Computed values

YMnFeGe2(100) (space group I-4m2), 3.9 Å thick film by r2SCAN -> magnetization M 1.20 μB/atom